Within r2SCAN, CoGa3 deposited on AlSb(110) is found to have an energy per unit interface area of 0.79 J/m2.
SrN6(011) deposited on InP(110) was studied in r2SCAN+rVV10 with HSE06 band edges, where its valence band lineup (SrN6 measured from InP) equals -2.10 eV and its conduction band lineup (SrN6 measured from InP) equals 1.43 eV.
Within r2SCAN, substitutional Al on the Si site at the Ti3SiC2(0001)/4H-SiC(0001) interface (2D concentration of 0.76×10¹⁴ atoms per cm²) (remark: the reference site may not be converged; an idealized interface; this method failed its lab check on Si and Ge) is found to have a ΔE_seg from 4H-SiC of -0.46 eV and a dopant energy at the interface relative to that in bulk Ti3SiC2 of -0.24 eV.
Within r2SCAN, an Ag3Ni/HfO2 stack (remark: a learned potential made the glass) is found to have a Φm,vac (separated metal slab) of 4.277 eV and an unrelaxed Wad of 0.785 J/m2.
Within r2SCAN+rVV10 with HSE06 band edges, In2S3(001) deposited on SiO2(001) (P43212) is found to have a valence band lineup (In2S3 measured from SiO2) of 1.79 eV and a conduction band lineup (In2S3 measured from SiO2) of -3.87 eV.
AlP(110) contacted by TaSi2(10-10) was studied in r2SCAN+rVV10 with HSE06 band edges (remark: this method failed a lab check: a barrier's change between two metals on one substrate), where its Schottky barrier Φn equals 0.88 eV and its Schottky barrier Φp equals 1.39 eV.
Within r2SCAN with HSE06 band edges, a Sr3Ni/SiO2 stack (remark: a learned potential made the glass; doubtful) is found to have a Schottky barrier Φp of 6.383 eV.
Al(111)/La2SiO5(100) was studied in r2SCAN+rVV10 (remark: this method failed a lab check: work of separation), where its W_sep equals 1.03 J/m2.
a crystalline NbTi/HfO2 stack was studied in r2SCAN (remark: a learned potential made the glass; this method failed its lab check), where its effective work function equals 3.694 eV.
AlInN2(100) [wurtzite (11-20)] contacted by V2AlC(0001) was studied in r2SCAN+rVV10 with HSE06 band edges (remark: this method failed a lab check: a barrier's change between two metals on one substrate), where its Schottky barrier Φn equals 0.02 eV and its Schottky barrier Φp equals 2.50 eV.
Within HSE06 + SOC, In0.625Ga0.375As0.5P0.5/AlAs0.125P0.875 on GaAs(001) is found to have a conduction band lineup (AlAs0.125P0.875 measured from In0.625Ga0.375As0.5P0.5) of -0.065 eV, a valence band lineup (In0.625Ga0.375As0.5P0.5 measured from AlAs0.125P0.875) of 0.779 eV, a calculated bandgap of In0.625Ga0.375As0.5P0.5 of 1.150 eV and a calculated bandgap of AlAs0.125P0.875 of 1.864 eV.
Within r2SCAN with HSE06 band edges, GdB6 on 3C-SiC(110) (remark: this method failed its lab check; 4f levels left out) is found to have a Schottky barrier Φn of 0.46 eV and a Schottky barrier Φp of 1.76 eV.